Calculated properties

1. orthorhombic SnCl3Br (Pmn2_1), under 4.5 GPa pressure: HSE06+D3 computed band gap 3.9 eV
2. GaO (Immm): r2SCAN computed band gap 2.3 eV